5-layer-thick WSe2 film stacked AbA-BcB-AbA-CaC-AbA, stacking listed bottom to top, anions in uppercase; rev-vdW-DF2 with spin-orbit coupling (remark: not checked against measurements); conduction band minimum relative to the vacuum above (at 0.56 of the way from Γ to K) -4.130 eV; share of the conduction band minimum on layer 1 from the bottom 4 %; share of the conduction band minimum on layer 2 from the bottom 12 %; share of the conduction band minimum on layer 3 from the bottom 29 %; share of the conduction band minimum on layer 4 from the bottom 41 %; share of the conduction band minimum on layer 5 from the bottom 14 %